sapphire (Al2O3), substitutional fluorine on the oxygen site complexed with substitutional carbon on the aluminum site, in its lowest form at each charge by DFT-HSE06 (remark: the supercell may bias an open shell's anisotropy; a charge isn't stable at this strain; not checked against measurements) -> thermodynamic transition level ε(+2/+1) relative to the valence band maximum under +2% biaxial strain in the (001) plane 4.430 eV
α-quartz SiO2, substitutional fluorine on the oxygen site complexed with substitutional arsenic on the silicon site, in its lowest form at each charge by DFT-HSE06 (remark: it may have changed its form; not checked against measurements) -> thermodynamic transition level ε(0/-2) relative to the valence band maximum under +2% biaxial strain in the (001) plane 6.970 eV
monoclinic HfO2, nitrogen in an interstitial position complexed with substitutional silicon on the hafnium site, in its lowest form at each charge by DFT-HSE06 (remark: a charge isn't stable at this strain; not checked against measurements) -> thermodynamic transition level ε(+1/-1) relative to the valence band maximum under +2% biaxial strain in the (001) plane 2.473 eV
4H-SiC, substitutional fluorine on the carbon site complexed with substitutional boron on the silicon site, in its lowest form at each charge by DFT-HSE06 (remark: its two charges lie on unlike sites or axes; it may have changed its form; not checked against measurements) -> thermodynamic transition level ε(+2/0) relative to the valence band maximum under +2% biaxial strain in the (001) plane 1.769 eV